Simulation summary

[DD-RSH-CAM] scandium indium aluminum nitride Sc2InAlN4 (P2/m): calculated band gap = 2.9 eV